Computed values

Fe₂O(SO₄)₂·7H₂O (P1̄) by r2SCAN+U+rVV10 -> elastic stiffness constant C45 3.2 GPa, elastic stiffness constant C46 -0.4 GPa, elastic stiffness constant C56 -1.6 GPa
LaPdPtZn (R3m) by DFT-r2SCAN -> imaginary part of the interband dielectric function at 0.5 eV 72, imaginary part of the interband dielectric function at 0.75 eV 60, imaginary part of the interband dielectric function at 1 eV 33, imaginary part of the interband dielectric function at 1.25 eV 22, imaginary part of the interband dielectric function at 1.5 eV 22, imaginary part of the interband dielectric function at 2 eV 13
ScZrIn2 (Cmmm) by DFT-r2SCAN -> highest spin moment in any atom-centred sphere 0.44 Bohr magnetons
Mg₂IrCu (Fm3̄m) by DFT-r2SCAN -> average Bader volume per Mg atom 5.2 Å³, average Bader volume per Ir atom 31.0 Å³, average Bader volume per Cu atom 17.9 Å³
LiFe₃Cl₉ (Cc) by r2SCAN+U+rVV10 -> mean net atomic charge of Li from Bader analysis 0.90 e, mean net atomic charge of Fe from Bader analysis 1.51 e, mean net atomic charge of Cl from Bader analysis -0.60 e
Ca₄Fe₉O₁₇ (P1) by r2SCAN+U -> mean net atomic charge of Ca from Bader analysis 1.59 e, mean net atomic charge of Fe from Bader analysis 1.82 e, mean net atomic charge of O from Bader analysis -1.33 e
AgTcCl₄ (P1̄) by r2SCAN+rVV10 -> total magnetic moment per atom 0.00 μ_B/atom
Sc4Ru2ZnSn (R-3m), 99Ru Mössbauer spectrum by DFT-r2SCAN -> chemical isomer shift of Ru relative to ruthenium metal -0.02 mm/s, Ru quadrupole coupling constant -0.05 mm/s, electric field gradient V_zz at Ru -0.60 ×10²¹ V/m², asymmetry parameter of the electric field gradient at Ru 0.00
BaMnCoP₂ (I4̄m2) by DFT-HSE06 -> calculated single-spin-channel band gap 1.05 eV
Li₂PbBiCl₈ (P2/m) by r2SCAN+rVV10 -> Fermi-level density of states g(E_F) in the presence of SOC 0.16 per eV per atom
LaCrTeO₆ (P3̄1c) by r2SCAN+U -> Pugh's ratio B/G 2.46, longitudinal wave velocity 6.30 km/s, transverse speed of sound 3.23 km/s, mean sound speed 3.62 km/s, Debye temperature 454 K, glass limit of κ_lat 1.3 W m-1 K-1
C₅H₉Cl₂O₃V (C2/c) by r2SCAN+rVV10 -> formation enthalpy -0.66 eV per atom
PdAuAl (P6̄2m) by DFT-r2SCAN -> electronic DOS at the Fermi energy 0.18 per eV per atom
BaPdCuAl₅ (Imm2) by DFT-r2SCAN -> Ba 5p electron count per atom (filled states) 5.9, barycentre of the filled part of the Ba 5p band referenced to the Fermi energy -13.32 eV, Pd 4d electron count per atom (filled states) 9.3, barycentre of the filled part of the Pd 4d band referenced to the Fermi energy -4.32 eV, Cu 3d electron count per atom (filled states) 9.7, barycentre of the filled part of the Cu 3d band referenced to the Fermi energy -3.99 eV
Mg₃Cu₂Zn₂P₄ (P3̄m1) by DFT-r2SCAN -> Pugh's ratio B/G 2.50, longitudinal wave velocity 5.62 km/s, transverse speed of sound 2.87 km/s, mean sound speed 3.22 km/s, Debye temperature 378 K, glass limit of κ_lat 0.98 W m-1 K-1
V₃CAs (Cmcm) by DFT-r2SCAN -> real relative permittivity (n² − k²) at 633 nm -3.0, absorptive part ε_2 of the complex permittivity for 633 nm light 25